Compound & Space group & Case & Theory & Result \\
\hline
orthorhombic intermetallic La₄CuIn₃ & Pmm2 & +1% [010] uniaxial strain, lateral dimensions fixed & DFT-HSE06 & calculated band gap 0.0 eV \\
orthorhombic scandium vanadium boride (ScVB₄) & Immm & - & DFT-PBEsol & longitudinal sound speed in the polycrystalline material 11.35 km/s; aggregate shear-wave velocity V_S 7.469 km/s; Debye temperature from elastic wave velocities 1189 K \\